Task: estimate the ωB97M-V/SMD//B3LYP-D4 result for the aqueous cleavage of the Si-Si bond of SiF3-SiH2PH2 (a cluster model of phosphorus-doped silicon) by HF (with 3 extra explicit water molecules and 1 M etchant, via an associative route) (remark: this method missed its lab check).
Answer: Gibbs energy change ΔG for forming the prereaction complex from the separated reactants at 25 °C 29.0 kJ mol⁻¹, Gibbs energy of the first transition state relative to the separated reactants (Si-F forms, Si-O forms and H transfer, 25 °C) 48.2 kJ/mol, ΔG<sub>IM</sub> relative to the sum of the isolated reactants (adduct intermediate, T = 25 °C) 34.6 kJ mol⁻¹, G(TS2) − G(separated reactants) for Si–Si cleavage with H transfer at 25 °C 104.8 kJ mol⁻¹ and product-complex free energy at 25 °C, referenced to the free reactants -97.5 kJ mol⁻¹

Task: estimate the PBEsol on r²SCAN geometries result for Ir dissolved in TiSi<sub>2</sub> (Fddd, orthorhombic) (chemical potentials bounded by the elemental phases or spontaneous vacancy formation, competing compounds not considered) (remark: the same calculation in r2SCAN missed its lab check; this route is in doubt).
Answer: Ti-rich equilibrium activation enthalpy of diffusion via V_Ti, with its most stable site as the zero of energy 8.49 eV, equilibrium activation energy for diffusion by the Si vacancy mechanism, relative to its most stable site (Ti-rich limit) 2.07 eV, equilibrium activation energy for diffusion by the Ti vacancy mechanism, relative to its most stable site (Si-rich limit) 5.94 eV and Si-rich equilibrium activation enthalpy of diffusion via V_Si, with its most stable site as the zero of energy 5.55 eV

Task: estimate the r2SCAN meta-GGA result for Mg interstitial at a threading edge dislocation in AlN (P6<sub>3</sub>mc, hexagonal) (Burgers vector 1/3⟨11-20⟩, line along [0001], glide plane (1-100), core structure: 4 ring, one defect per 10.0 Å of line).
Answer: distance between Mg and its closest neighboring atom at the core, charge 0 2.02 Å, net atomic charge of Mg at the dislocation core from Löwdin population analysis, charge state 0 1.62 e, distance of the lowest-energy site from the dislocation core centre, charge state 0 2.5 Å and Voronoi excess volume, before segregation, of its most favourable core site at charge 0 9.2 %

Task: estimate the RPBE on rescaled r²SCAN geometries result for the Al-Cl pair (Al on Ru's site and Cl off-centre on a vacant Ru site) in Ru (P63/mmc) (96-site supercell, 3.08 Å apart, on lattice sites 2.65 Å apart, sharing no host neighbours, Cl beside 3 Ru) (remark: the same calculation in r2SCAN missed its lab check on indium's pairs in Cu and Ag; may include binding to the vacancy beside Cl; the interaction reaches far, so further shells and periodic images may matter).
Answer: E<sub>b</sub> (positive if bound) 0.226 eV

Q: What does r²SCAN+rVV10 give for the etch step (*CH2)(*O)2SiF + H(g) → (*CH2)(*O)SiF• + *OH (H• breaking the Si-O back bond, from the O side; CH2 in place of one of the site's O neighbours) on SiO<sub>2</sub>(101) surface in the α-cristobalite phase with a silanol number of 4.9 OH/nm² (single silanols) (simulation cell of 1.63 nm²) (remark: not checked against measurements)?
A: The product energy minus the sum of the isolated reactant energies is 1.14 eV.

Task: estimate the ωB97M-V//PBE0-D3(BJ) result for the gas-phase reaction TaCl5(NH3) → TaCl5 + NH3 (remark: not checked against measurements).
Answer: G(products) − G(reactants) at 700 K and 1 bar 18 kJ mol⁻¹

Task: estimate the PBEsol ΔSCF on r²SCAN+rVV10 geometries result for a C atom (in C2H6GaO3; bonded to 3 H and Ga) of the adsorbed product of the step O-GaMe2* + O3 → O-GaMe(OOOMe)* (earlier: GaMe3 binds at O-H and loses Me as CH4) on hydroxylated (010) face of beta-Ga<sub>2</sub>O<sub>3</sub> bearing 5.8 terminal and 5.8 bridging OH groups per square nanometer (0.73 nm⁻² coverage) (remark: its lab check passed, but had no case like this; the product may have lower forms).
Answer: C 1s binding energy (referenced to the vacuum level of the adsorbate-free surface, calibrated to one measured line) 289.51 eV

Q: What does RPBE on r²SCAN geometries give for In diffusing by the vacancy mechanism in RhAl (Pm-3m, cubic) (on the Al sublattice, in a pair with one Al vacancy) (remark: not checked against measurements)?
A: The impurity–vacancy binding energy (positive if attractive) is 0.18 eV.